DFT results

crystal & system & method & remark & reactive adsorption energy from the gas (negative if exothermic) [eV] \\
\hline
CF$_2$-adsorbed hydroxylated m-ZrO$_2$ (001) surface, 7.5 bridging OH groups/nm² & coverage 0.93 per nm², reacted: split into CF (on O and Zr) and F (on Zr), 1 C-F bond opened & HSE06-D3//r2SCAN+rVV10 & not checked against measurements; other products may be lower & -2.78 \\
AlEt3 adsorbed on bare AlN(10-10) & coverage 1.08 per nm², reacted: split into AlC4H10 (on Al and N) and C2H5 (on Al), 1 Al-C bond opened & HSE06-D3//r2SCAN+rVV10 & not checked against measurements; counts from the monomer, though the vapour can be largely dimers; other products may be lower & -4.42 \\
O$_3$ on H-precovered Co(0001) at one monolayer, H in fcc hollows & coverage 1.19 per nm², reacted: split into O2H (with H from the surface, on Co) and O (on Co), 1 O-O bond opened & rev-vdW-DF2 & not checked against measurements; other products may be lower & -3.61 \\
XeF$_2$ on the bare MgO(100) surface & coverage 0.71 per nm², reacted: split into Xe (unbound) and 2 × F (on Mg), 2 Xe-F bonds opened & HSE06-D3//r2SCAN+rVV10 & not checked against measurements; other products may be lower & -1.27 \\
ZnEt2 adsorbed on bare anatase TiO2(001) & coverage 0.78 per nm², reacted: split into ZnC2H5 (on O and Ti) and C2H5 (on Ti), 1 Zn-C bond opened & rev-vdW-DF2//r2SCAN+rVV10 & not checked against measurements; the real surface's reconstruction is left out; the surface is metastable, as it has a lower form; other products may be lower & -1.57 \\
ClF$_3$ on Ge(100)(2×1) with a single OH and a single H on each dimer, the OH groups aligned on one side of the row & coverage 0.78 per nm², reacted: split into FCl (unbound) and 2 × F (on Ge), 2 Cl-F bonds opened & HSE06-D3//r2SCAN+rVV10 & not checked against measurements; other products may be lower & -5.14 \\
CF$_2$ on clean amorphous HfO$_2$ & coverage 0.84 per nm², reacted: split into CF (on Hf and O) and F (on Hf), 1 C-F bond opened & rev-vdW-DF2//r2SCAN+rVV10 & not checked against measurements; one small patch, and a learned potential made the glass; other products may be lower & -3.70 \\
C$_2$H$_4$ on Si$_{0.5}$Ge$_{0.5}$(100) whose Si–Ge dimers carry OH on Si and H on Ge, alternating sides along the row & coverage 0.82 per nm², reacted: 1 of its C on 1 Si, 1 of its C on 1 Ge, inserted into a surface bond, and in the surface 1 Ge-Si bond opened & ωB97M-V//r2SCAN+rVV10 & not checked against measurements; one random arrangement of the alloy; other products may be lower & -1.32 \\
1,1,1,5,5,5-hexafluoro-2,4-pentanedione (enol tautomer) adsorbed on bare Ti(0001) & coverage 0.84 per nm², reacted: split into C5HO2F4 (on Ti), 2 × F (on Ti) and H (on Ti), 1 O-H and 2 C-F bonds opened & vdW-DF2 & the same calculation in r2SCAN+rVV10 missed its lab check; other products may be lower & -11.46 \\
(dimethylamino)silane (DMAS) adsorbed on the bare RuO$_2$(110) surface & coverage 0.85 per nm², reacted: split into SiC2H7N (on O and Ru), H (on O) and H (on Ru), 2 Si-H bonds opened & r2SCAN+rVV10 & this method missed its lab check; the slab's magnetism is unchecked; the slab's magnetism is probably much exaggerated; other products may be lower & -4.90 \\
acetylacetone (enol) adsorbed on bare tetragonal SrTiO3(001), SrO-ended & coverage 0.83 per nm², reacted: split into C5H7O2 (on Sr) and H (on O), 1 O-H bond opened & rev-vdW-DF2//r2SCAN+rVV10 & the real surface's reconstruction is left out; other products may be lower & -2.22 \\
SiMe3(NHSiMe3) adsorbed on bare GaN(10-10) & coverage 0.55 per nm², reacted: split into Si2C5H16N (on Ga and N) and CH3 (on Ga), 1 Si-C bond opened & RPBE-D3//r2SCAN+rVV10 & not checked against measurements; other products may be lower & -3.22 \\
atomic N adsorbed on Pt(111), with a quarter layer of O in fcc hollows (2×2) & coverage 0.94 per nm², reacted: NO (with O from the surface, on Pt) & vdW-DF2 & not checked against measurements; other products may be lower & -4.36 \\
CF$_2$/Si(111):F, with each top-layer Si bonded to a single F & coverage 0.87 per nm², reacted: CF3 (with F from the surface, on Si) & HSE06-D3//r2SCAN+rVV10 & not checked against measurements; an idealized termination; other products may be lower & -1.37 \\
H2O2 adsorbed on bare β-Si3N4(0001) & coverage 0.67 per nm², reacted: split into 2 × OH (on Si), 1 O-O bond opened & r2SCAN+rVV10 & not checked against measurements; the surface is metastable, as it has a lower form; other products may be lower & -6.72 \\
MoCl5 adsorbed on a free monolayer of MoS2, with one top S in 16 missing & coverage 0.72 per nm², reacted: split into MoCl4 (unbound) and Cl (on Mo), 1 Mo-Cl bond opened & r2SCAN+rVV10 & not checked against measurements; other products may be lower & -1.51 \\